## barium copper antimonide BaCu2Sb2 [P4/nmm], r²SCAN geometry
LAK + Boltzmann transport with a constant relaxation time results
remark: the same calculation in r2SCAN missed its lab check on Hall coefficients for a constant mean free path; so anisotropic that a polycrystal's value can lie far from the mean
ordinary weak-field Hall coefficient at 295 K (negative if electron-like) (field along a): 5.94 ×10⁻¹⁰ m³/C
ordinary weak-field Hall coefficient at 295 K (negative if electron-like) (field along c): 1.67 ×10⁻¹⁰ m³/C
ordinary weak-field Hall coefficient at 295 K (negative if electron-like) (averaged over directions): 4.52 ×10⁻¹⁰ m³/C

## YPt2Si2 [P4/nmm], r2SCAN structure
r2SCAN + SOC + Boltzmann transport with a constant mean free path results
remark: the same calculation in r2SCAN missed its lab check
ordinary weak-field Hall coefficient at 295 K (negative if electron-like) (field along a): -0.579 ×10⁻¹⁰ m³/C
ordinary weak-field Hall coefficient at 295 K (negative if electron-like) (field along c): 0.520 ×10⁻¹⁰ m³/C
ordinary weak-field Hall coefficient at 295 K (negative if electron-like) (averaged over directions): -0.212 ×10⁻¹⁰ m³/C

## Lu-Ir compound Lu3Ir [Pnma], geometry optimized at the r²SCAN level, axis convention c < a < b
HSE06 + Boltzmann transport with a constant mean free path results
remark: the same calculation in r2SCAN missed its lab check; the mean Hall coefficient's sign depends on the scattering that is assumed
ordinary weak-field Hall coefficient at 295 K (negative if electron-like) (field along a): -6.74 ×10⁻¹⁰ m³/C
ordinary weak-field Hall coefficient at 295 K (negative if electron-like) (field along b): 3.44 ×10⁻¹⁰ m³/C
ordinary weak-field Hall coefficient at 295 K (negative if electron-like) (field along c): -3.06 ×10⁻¹⁰ m³/C
ordinary weak-field Hall coefficient at 295 K (negative if electron-like) (averaged over directions): -2.12 ×10⁻¹⁰ m³/C

## Cs [Fm-3m]
PBEsol + Boltzmann transport with electron-phonon scattering results
remark: the same calculation in r2SCAN missed its lab check on Hall coefficients for a constant mean free path
ordinary weak-field Hall coefficient at 295 K (negative if electron-like): -5.19 ×10⁻¹⁰ m³/C
phonon-limited Hall mobility at 295 K: 22 cm²/(V s)